Calculated properties

| formula | symmetry | system | functional | EA [eV] |
|---|---|---|---|---|
| BaCu2Te2 | Pnma | (0 0 1) facet, terminated by CuTe over Cu, from the bulk band edges | r2SCAN+rVV10 | 3.60 |
| half-Heusler ScPdSb | - | (1 0 0) facet, terminated by half a plane of Pd over ScSb, from the bulk band edges | HSE06 hybrid DFT | 3.34 |
| Ba(SCN)2 | C2/c | (0 0 1) facet, terminated by N over C, from the bulk band edges | r2SCAN meta-GGA | 2.59 |
| C20H28N8Na2NiO6 | P-1 | (0 1 2) facet, terminated by H (out of 3 H) over NH (out of CNH), C (out of C2NH2), CH, CNH2 (out of C2NH2), OH, C (out of CNH), C2O, 2 H (out of 3 H) and Na, from the bulk band edges | r2SCAN+rVV10 | 2.74 |
| andalusite (Al2SiO5) | - | (1 1 0) facet, terminated by 2 O over half a plane of Al2Si2O2 and O, from the bulk band edges | HSE06 hybrid DFT | 3.61 |
| Cs2NaYCl6 | Fm-3m | (1 1 0) facet, terminated by half a plane of Cl over Cs2NaYCl2, from the bulk band edges | r2SCAN+rVV10 | 2.13 |
| Ca2PdO4 | Pbam | (1 1 0) facet, terminated by Ca over O and O, from the bulk band edges | HSE06 hybrid DFT | 2.09 |
| Cd4TeSeS2 | I-42m | (0 0 1) facet, terminated by half a plane of Cd over 2 S, from the bulk band edges | r2SCAN+rVV10 | 4.57 |
| Rb3AsO4 | Pnma | (100) surface, ending in O over 2 Rb, from the bulk band edges | HSE06 hybrid DFT | 1.17 |
| Ir3Si5 | P21/c | (0 1 1) facet, terminated by Si over half a plane of Si, half a plane of Ir4Si2, Ir, half a plane of Si, Si, Si and IrSi, from the bulk band edges | r2SCAN meta-GGA | 3.99 |
| SrCu2(SeO3)2Cl2 | P21 | (1 0 1) facet, terminated by Cl over CuCl, SeO and SrO, from the bulk band edges | HSE06 hybrid DFT | 4.87 |
| ordered GeTe0.25Se0.75 | Pmn21 | (1 0 0) facet, terminated by Ge2TeSe over Ge2Se2, from the bulk band edges | HSE06 hybrid DFT | 3.78 |
| Bi2In4S9 | P21/m | (1 0 1) facet, terminated by Bi over S, from the bulk band edges | HSE06 hybrid DFT | 3.19 |
| VB2O4 | C2/c | (1 0 0) facet, terminated by B over O, from the bulk band edges | HSE06 hybrid DFT | 0.50 |
| TeSO5 | P-1 | (001) surface, ending in O (out of SO) over O, O, S (out of SO) and O, from the bulk band edges | r2SCAN+rVV10 | 4.98 |
| BaNb4O11 | P6322 | (10-12) facet, terminated by O over O and 2 Nb, from the bulk band edges | HSE06 hybrid DFT | 3.30 |
| Zn2Si2SbAs3 | C2 | (1 1 -1) facet, terminated by ZnAs over SiAs, from the bulk band edges | r2SCAN meta-GGA | 4.00 |
| CuInSeS | I212121 | (0 1 1) facet, terminated by Se over In, from the bulk band edges | r2SCAN meta-GGA | 4.90 |
| MnInF3 | P-1 | (0 1 0) facet, terminated by F over In, from the bulk band edges | r2SCAN+U+rVV10 | 3.02 |
| MgBeSn2As4 | I-4 | (1 1 0) facet, terminated by BeSnAs2 over As, from the bulk band edges | r2SCAN+rVV10 | 4.48 |
| Gd2HfO5 | Cmcm | (0 0 1) facet, terminated by Gd over O, from the bulk band edges | r2SCAN meta-GGA | -0.19 |
| Cs3MgH5 | I4/mcm | (1 1 0) facet, terminated by Cs2H2 over Cs, from the bulk band edges | r2SCAN meta-GGA | 0.63 |
| scheelite-type BaWO4 | - | (0 0 1) facet, terminated by 2 O over BaW, from the bulk band edges | r2SCAN meta-GGA | 2.10 |
| AgCd2InS4 | Cm | (0 1 0) facet, terminated by AgCd2InS4 over AgCd2InS4, from the bulk band edges | HSE06 hybrid DFT | 4.73 |
| MnVF5 | C2/c | (001) surface, ending in half a plane of MnF over F, from the bulk band edges | HSE06 hybrid DFT | 3.94 |
| Ca4GeSe5 | I4 | (1 1 0) facet, terminated by CaSe over CaSe, CaSe and CaSe, from the bulk band edges | r2SCAN+rVV10 | 2.34 |
| C12H12CdO6 | C2221 | (0 1 1) facet, terminated by H over HO, from the bulk band edges | r2SCAN+rVV10 | 3.25 |
| SrAg2Te2 | P-3m1 | (10-11) surface, ending in Ag over Te, from the bulk band edges | HSE06 hybrid DFT | 2.96 |
| MgHfO3 | R-3 | (10-14) facet, terminated by half a plane of O over 2 O and MgHf, from the bulk band edges | HSE06 hybrid DFT | 1.62 |
| CsC2O2 | C2/m | (1 1 1) facet, terminated by O over C, from the bulk band edges | HSE06 hybrid DFT | 1.10 |
| K2NaInSb2 | Cmce | (1 3 0) facet, terminated by K over Sb, K, NaIn, Sb, K and Sb, from the bulk band edges | r2SCAN+rVV10 | 1.81 |
| Cu2MgGeSe4 | I-42m | (1 0 1) facet, terminated by Cu over Se, from the bulk band edges | r2SCAN meta-GGA | 4.98 |